First-principles data

Q: What does DFT-PBE give for NaLuBiI (P4/mmm)?
A: The ρ_calc is 7.054 g cm⁻³, the average nearest-neighbor distance is 3.111 angstrom, the length of lattice vector a is 4.399 angstrom, the c-axis lattice parameter is 6.493 angstrom and the mean bond length between the Lu site and its 6 nearest neighbours is 3.156 angstrom.